- cotunnite-type S2Th: r2SCAN0 computed band gap 2.75 eV
- Li2SO4·H2O (space group P21): HSE06 computed band gap 7.57 eV